the aqueous cleavage of the Ti-N bond of Ti(OOH)(OH)2-NHTi(OH)3 (a cluster model of titanium nitride in peroxide) by HF, 3 further explicit waters, etchant at 1 mol/L, a path on which the metal first binds the new group by LC-ωPBE-D3(BJ)/SMD//B3LYP-D4 (remark: this method missed its lab check; the change with temperature is unreliable; the metal has fewer neighbors than in many solids, so may react far more easily than its film; the metal may hold too few waters; ωB97M-V's barriers on metals are below measured ones; forms with a further bridge, which can be much lower, were left out) => log10 of the Eyring rate constant per bond (s⁻¹) at 80 °C and 1 M etchant 8.9
aqueous cleavage of the Si-O bond of SiH(CH₃)₂-OSiH₃ (a cluster model of a silylated oxide or low-k film) by acid hydrolysis with H₃O⁺, 3 further explicit waters, etchant at 1 mol/L, associative path by DLPNO-CCSD(T)/CBS//B3LYP-D4 plus ωB97M-V/SMD solvation (remark: this method missed its lab check; the change with temperature is unreliable; probably too high, as the hydronium must stay beside the bond) => log10 of the Eyring rate constant per bond (s⁻¹) at 80 °C and 1 M etchant -2.0, log10 of the Eyring rate constant per bond (s⁻¹) at 160 °C and 1 M etchant -0.9
aqueous cleavage of the Ge-Ge bond of GeH3-GeH3 (a cluster model of germanium) by acid hydrolysis with H3O⁺, 3 further explicit waters, etchant at 1 mol/L, direct path with no adduct by PBE0-D3(BJ)/SMD//B3LYP-D4 (remark: this method missed its lab check; the change with temperature is unreliable; ωB97M-V's barriers for Ge and SiGe are far above those from measured etch rates) => log10 of the Eyring rate constant per bond (s⁻¹) at 80 °C and 1 M etchant -16.3, log10 of the Eyring rate constant per bond (s⁻¹) at 160 °C and 1 M etchant -12.4
In-P bond breaking by acid hydrolysis (H₃O⁺, aqueous) in the In(OH)₂(H₂O)-PH₂ cluster model of InP, 4 further explicit waters, etchant at 1 mol/L, hydrolysis by PBE0-D3(BJ)/SMD//B3LYP-D4 (remark: this method missed its lab check; the change with temperature is unreliable; the metal has fewer neighbors than in many solids, so may react far more easily than its film; the metal may hold too few waters; ωB97M-V's barriers on metals are below measured ones) => log10 of the Eyring rate constant per bond (s⁻¹) at 80 °C and 1 M etchant 0.4, log10 of the Eyring rate constant per bond (s⁻¹) at 160 °C and 1 M etchant 2.7